DFT results

The neutral Cs vacancy (site 1 of 2) in Cs2SeS2 [Cmc21] (40-atom supercell, referenced to the pure elements) was studied in GGA-PBEsol, where its E_f equals 2.71 eV.
Within r2SCAN meta-GGA, a neutral Hf antisite on the Ni site in Ni2TiHfGe4 [P4mm] (32-atom supercell, referenced to the pure elements) is found to have an E_f of 0.94 eV.
The neutral F vacancy in CuF3 (copper(III) fluoride) [P6322] (24-site supercell, μ_Cu at the Cu-rich limit) was studied in r²SCAN+D3(BJ)-ATM (remark: doubtful: it includes the strain energy of another functional's geometry), where its E_f equals -2.72 eV.
Within r2SCAN meta-GGA, the neutral Mn vacancy (next to 3 Mn, 5 Ru and 6 V) in Ru3Mn3V2 [R3m] (32-atom supercell, referenced to the pure elements) (remark: doubtful) is found to have an E_f of 1.45 eV.
Within optB88-vdW, the neutral Tl vacancy in Hg3Tl2Se4 [C2/c] (36-atom supercell, referenced to the pure elements) (remark: doubtful: it includes the strain energy of another functional's geometry) is found to have an E_f of 1.85 eV.
A neutral Ga antisite on the Ca site in Ga4Zn3PtCa2 [P-4m2] (30-atom supercell, referenced to the pure elements) was studied in r2SCAN meta-GGA, where its E_f equals 2.77 eV.
Within GGA-PBEsol, the neutral Ru vacancy in Ru2LaBa3O9 [P63/mmc] (30-atom supercell, referenced to the pure elements) is found to have an E_f of 6.24 eV.
The neutral Si vacancy (site 2 of 3) in GeSi5 [P2/c] (48-site supercell, μ_Ge at the Ge-rich limit) was studied in DFT-LDA (remark: doubtful: it includes the strain energy of another functional's geometry), where its E_f equals 3.84 eV.